DFT (PBE) run on AlGaInP3 [Imm2, orthorhombic] finished: m_e* = 0.12 m_0
DFT-LDA run on GaIn3Sc2N6 [Cm, monoclinic], (001) in-plane biaxial strain of +2.4% finished: m_e* = 0.17 m_0
r2SCAN meta-GGA run on Al5GaP6 [P3m1, trigonal] finished: m_e* = 0.33 m_0
DFT (PBEsol) run on CsNbO3 [R3m] finished: m_e* = 1.52 m_0
PBE+D3(BJ) run on MgPbO2 [Amm2] finished: m_e* = 0.42 m_0
DFT (PBEsol) run on NaH [Fm-3m] finished: m_e* = 0.46 m_0
optB88-vdW run on ZnMg2O3 [I4/mmm, tetragonal], +1.6% (001) biaxial strain, out-of-plane dimension fixed finished: m_e* = 0.28 m_0
DFT (PBEsol) run on SnGeSi2O8 [C2, monoclinic] finished: m_e* = 0.58 m_0
r2SCAN meta-GGA run on Nb2Pd3Se8 [Pbam, orthorhombic] finished: m_e* = 0.60 m_0
PBE+D3(BJ)+SOC run on SiWO5 [I4mm, tetragonal] finished: m_e* = 1.06 m_0
r2SCAN meta-GGA run on SnAg2BaS4 [I222, orthorhombic], (001) in-plane biaxial strain of -0.5% finished: m_e* = 0.31 m_0
r²SCAN+D4 run on demicheleite-(Br) (BiSBr) [Pnma, orthorhombic], (010) in-plane biaxial strain of -2% finished: m_e* = 0.42 m_0
rev-vdW-DF2 run on NaN3 [C2/m, monoclinic], under an applied pressure of 6 GPa (remark: doubtful) finished: m_e* = 2.09 m_0
DFT (PBEsol) run on FePCl [Pmn21] finished: m_e* = 0.70 m_0
r2SCAN meta-GGA run on SnCs2GeCl6 [Pm, monoclinic] finished: m_e* = 1.99 m_0
DFT (PBEsol) run on NbAlSr2O6 [P4/mmm, tetragonal], uniaxial strain ∥ [100]: +1.5%, transverse dimensions constant (remark: doubtful) finished: m_e* = 0.40 m_0